Q: What does DFT-r2SCAN give for Sr3Zn4In2 (space group C2/m)?
A: The electronic density of states at the Fermi level N(E_F) is 0.52 per eV per atom.

Q: What does DFT-r2SCAN give for monoclinic rhodium copper boride (Rh3CuB2) (space group #12)?
A: The electronic density of states at the Fermi level N(E_F) is 0.44 per eV per atom.

Q: What does DFT-r2SCAN give for ZrTi5C3 (space group C2/m)?
A: The electronic density of states at the Fermi level N(E_F) is 0.60 per eV per atom.

Task: estimate the DFT-r2SCAN result for rhombohedral Ti2Rh2In3 intermetallic (space group #166).
Answer: electronic density of states at the Fermi level N(E_F) 0.49 per eV per atom

Task: estimate the r2SCAN+rVV10 result for rhombohedral La8SbP3Te4 (space group #166).
Answer: electronic density of states at the Fermi level N(E_F) 0.41 per eV per atom

Q: What does DFT-r2SCAN give for Heusler LuNi2Sn?
A: The electronic density of states at the Fermi level N(E_F) is 0.59 per eV per atom.

Q: What does DFT-r2SCAN give for tetragonal calcium silver aluminum silicide (Ca2AgAl4Si3) (space group #115)?
A: The electronic density of states at the Fermi level N(E_F) is 0.42 per eV per atom.

Q: What does r2SCAN+rVV10 give for orthorhombic barium palladium arsenide (Ba3PdAs4) (space group #71)?
A: The electronic density of states at the Fermi level N(E_F) is 0.22 per eV per atom.

Q: What does DFT-r2SCAN give for CuMn3Cr8S16 (space group R3m)?
A: The electronic density of states at the Fermi level N(E_F) is 0.24 per eV per atom.

Task: estimate the DFT-r2SCAN result for monoclinic Y2Mo4Si3C3 (space group #15).
Answer: electronic density of states at the Fermi level N(E_F) 0.37 per eV per atom

Q: What does DFT-r2SCAN give for tetragonal Pd5Ag4Zn intermetallic (space group #123)?
A: The electronic density of states at the Fermi level N(E_F) is 0.33 per eV per atom.

Task: estimate the DFT-r2SCAN result for Sc2ZrPt3 (space group Cmmm).
Answer: electronic density of states at the Fermi level N(E_F) 0.73 per eV per atom

Task: estimate the DFT-r2SCAN result for cubic WNi4Ru intermetallic (space group #216).
Answer: electronic density of states at the Fermi level N(E_F) 0.46 per eV per atom

Q: What does DFT-r2SCAN give for orthorhombic La2Au3In intermetallic (space group #69)?
A: The electronic density of states at the Fermi level N(E_F) is 0.67 per eV per atom.

Task: estimate the DFT-r2SCAN result for ZnIn2Ga (space group P4/mmm).
Answer: electronic density of states at the Fermi level N(E_F) 0.39 per eV per atom

Q: What does r2SCAN+rVV10 give for rhombohedral Ta3CSe3 (space group #148)?
A: The electronic density of states at the Fermi level N(E_F) is 0.39 per eV per atom.

Q: What does DFT-r2SCAN give for cubic indium sulfide (In3S4) (space group #227)?
A: The electronic density of states at the Fermi level N(E_F) is 0.32 per eV per atom.

Q: What does DFT-r2SCAN give for cubic titanium molybdenum nitride (TiMo3N4) (space group #221)?
A: The electronic density of states at the Fermi level N(E_F) is 0.55 per eV per atom.

Q: What does DFT-r2SCAN give for Mn4CoZnN2 (space group P-6m2)?
A: The electronic density of states at the Fermi level N(E_F) is 0.31 per eV per atom.

Q: What does DFT-r2SCAN give for orthorhombic NbIr6Zn5 intermetallic (space group #65)?
A: The electronic density of states at the Fermi level N(E_F) is 0.32 per eV per atom.

Task: estimate the r2SCAN+U+rVV10 result for LiV5Cl12 (space group C2/m).
Answer: electronic density of states at the Fermi level N(E_F) 0.36 per eV per atom

Q: What does DFT-r2SCAN give for cubic Cu3(AsF6)F6 (space group #229)?
A: The electronic density of states at the Fermi level N(E_F) is 0.40 per eV per atom.

Q: What does DFT-r2SCAN give for Pd3CuGe2 (space group Ibam)?
A: The electronic density of states at the Fermi level N(E_F) is 0.49 per eV per atom.

Q: What does DFT-r2SCAN give for tetragonal MnPd4Pt4 intermetallic (space group #139)?
A: The electronic density of states at the Fermi level N(E_F) is 0.99 per eV per atom.

Task: estimate the DFT-r2SCAN result for Ti2AuN MAX phase.
Answer: electronic density of states at the Fermi level N(E_F) 0.37 per eV per atom

Q: What does DFT-r2SCAN give for orthorhombic Ca2RhIrSn4 intermetallic (space group #38)?
A: The electronic density of states at the Fermi level N(E_F) is 0.34 per eV per atom.

Q: What does DFT-r2SCAN give for hexagonal molybdenum palladium phosphide (MoPdP2) (space group #194)?
A: The electronic density of states at the Fermi level N(E_F) is 0.24 per eV per atom.

Task: estimate the DFT-r2SCAN result for CrSn2 (space group Fddd).
Answer: electronic density of states at the Fermi level N(E_F) 0.52 per eV per atom

Task: estimate the DFT-r2SCAN result for orthorhombic La2Rh2Sn intermetallic (space group #71).
Answer: electronic density of states at the Fermi level N(E_F) 0.82 per eV per atom

Q: What does DFT-r2SCAN give for orthorhombic La2Ag4Al5 intermetallic (space group #71)?
A: The electronic density of states at the Fermi level N(E_F) is 0.27 per eV per atom.

Q: What does DFT-r2SCAN give for La2Ga3Si (space group Pmm2)?
A: The electronic density of states at the Fermi level N(E_F) is 0.38 per eV per atom.

Task: estimate the DFT-r2SCAN result for tetragonal Ag2GaGeS4 (space group #82).
Answer: electronic density of states at the Fermi level N(E_F) 0.26 per eV per atom